Simulation summary

Rh (space group Fm-3m), free-standing 0.66 nm thick (111) film, 3 atomic layers, with 8 N atoms/nm² adsorbed in an ordered layer on the top face, 300 K, current along [10-1] by RPBE on rescaled r2SCAN geometries (remark: not checked against measurements; functionals differ widely on its moments) -> ballistic conductance per width 11.5 G₀/nm, ballistic conductance per cross-sectional area 1.34 ×10¹⁵ S/m², ratio to the bulk's ballistic conductance per area 0.591, ratio to the bulk's conductivity (at the same constant relaxation time) 0.321, ratio to the clean film's ballistic conductance (along the same crystal direction) 0.658
CO* → C* + O* on Al/Co-terminated CoAl(110) by RPBE//rev-vdW-DF2 (remark: not checked against measurements) -> reaction energy (each species adsorbed separately) 0.87 eV
cobalt disilicide, open [11-2] step on the (111) surface, fluorite structure, unreconstructed, terrace ending in a whole Si-Co-Si layer, one layer high, from the vicinal (132) surface with terraces 7.5 Å wide, second lowest-energy edge termination in PBEsol at midway chemical potentials, whose least coordinated atom is Si with 5 neighbours, stoichiometric, for the Si atom with 9 neighbours within 2.76 Å by DFT-PBEsol -> outward displacement from the bulk site (normal to the vicinal surface) 0.00 Å, mean change in its bond lengths from the bulk -0.4 %
amorphous InGaZnO4, Ga atom (bonded to 4 O; 3.25 Å from the defect) at interstitial H (charge -1; as H on metal; nearest metals Ga at 1.6 Å, Zn at 1.8 Å, Ga at 2.9 Å, In at 3.0 Å and Ga at 3.2 Å) by HSE06 on r2SCAN geometries (remark: such values missed their lab check; a learned potential made the glass; usually not the lowest form at this charge) -> quadrupole coupling C_Q of ⁷¹Ga 15.2 MHz